Calculated properties

KIr2O4 (P2_1/m, monoclinic) / DFT-r2SCAN / cell volume per atom: 14.9 Å3/atom
MgIn2P12N22 (Pm) / DFT-HSE06 / cell volume per atom: 13.1 Å3/atom
CuZnSe2 (P3m1, trigonal) / DFT-r2SCAN / cell volume per atom: 21.5 Å3/atom
Lu4Sc9Si2S11 (P-1, triclinic) / DFT-r2SCAN / cell volume per atom: 18.8 Å3/atom
Al2TaN3 (P3m1) / DFT-r2SCAN / cell volume per atom: 10.6 Å3/atom
HfSnO4 (Pmmm) / DFT-r2SCAN / cell volume per atom: 12.3 Å3/atom
ordered AgIn0.5Ga0.5Te1.5Se0.5 (P1, triclinic) / DFT-r2SCAN / cell volume per atom: 30.8 Å3/atom
Pb25Mg7Se8S24 (R3m, rhombohedral) / r2SCAN+rVV10 / cell volume per atom: 25.1 Å3/atom
NiZn2 (Immm, orthorhombic) / DFT-r2SCAN / cell volume per atom: 12.2 Å3/atom
Ni2Rh3O8 (R-3m, rhombohedral) / r2SCAN+U / cell volume per atom: 11.6 Å3/atom
LiCuIn2Te4 (I-42m, tetragonal) / r2SCAN+rVV10 / cell volume per atom: 31.0 Å3/atom
PmNi3Ge2 (P6/mmm) / DFT-r2SCAN / cell volume per atom: 15.2 Å3/atom